Simulation summary

At the HISS level, the (100) face of BaAg4Sb2 (barium silver antimonide) [P4_2/mnm] (slab thickness = 12.7 Å) shows a calculated band gap of 0.00 eV.
According to HSE12s, the (010) surface of NbPdSi [Pnma] (9.4 Å film) has a calculated band gap of 0.00 eV.
At the HSE06 level, the (0001) face of Ag3Te (silver telluride) [P6_3/mmc] (slab thickness = 9.5 Å) shows a calculated band gap of 0.00 eV.
At the HSE06 level, the (100) face of AgHg2AlS4 (silver mercury aluminum sulfide) [I-42m] (slab thickness = 5.8 Å) shows a calculated band gap of 3.08 eV.
At the HSE12s level, ZrTiPt2Si2 (zirconium titanium platinum silicide) [R3m] shows a calculated band gap of 1.60 eV.
According to HSE12, MgZn2SSe2 [Imm2] has a calculated band gap of 3.18 eV.
According to HISS, HfZrVTe6 [R3] has a calculated band gap of 0.00 eV.
At the PBE0 level, potassium oxide (K2O) [P4_2/mnm] shows a calculated band gap of 2.53 eV.
According to M11, AgLiCs2Br3Cl [P4mm] has a calculated band gap of 8.05 eV.
At the LDA level, the (100) face of SrAl2Te4 (strontium aluminum telluride) [I422] (slab thickness = 16.4 Å) shows a calculated band gap of 1.64 eV.
According to AM05, the (11-20) surface of BaSrMgPd [R3m] (9.1 Å film) has a calculated band gap of 0.00 eV.
At the r2SCAN+SOC level, the (11-20) surface of ScAuGa [P63/mmc] (6.6 Å film) shows a calculated band gap of 0.00 eV.